First-principles data

Task: estimate the r2SCAN meta-GGA result for cubic barium fluoride (111).
Answer: ionization energy 7.63 eV

Q: What does r2SCAN meta-GGA give for orthorhombic BCoNi (101) in Fmmm, orthorhombic?
A: The workfunction is 4.72 eV.

Q: What does r2SCAN meta-GGA give for rhombohedral MgPtSn2 in R3m, rhombohedral?
A: The magnetic moment per atom is 0.00 μ_B/atom.

Task: estimate the r2SCAN meta-GGA result for triclinic As2CaS6Si in P1, triclinic.
Answer: computed minimum direct band gap 2.23 eV

Q: What does HSE06 hybrid DFT give for monoclinic Ag10O14W3 in P2, monoclinic?
A: The magnetic moment per atom is 0.00 μ_B/atom.

Q: What does r²SCAN+U give for monoclinic Ir2MnO5 in C2/c, monoclinic?
A: The ΔEf is -1.14 eV/atom.

Q: What does r2SCAN meta-GGA give for hexagonal AsCdNa in P-62m, hexagonal?
A: The G is 26 GPa and the modulus of elasticity in tension is 66 GPa.

Q: What does r²SCAN+U give for rhombohedral AlMnO4Sc in R3m, rhombohedral?
A: The magnetic moment per atom is 0.00 μ_B/atom.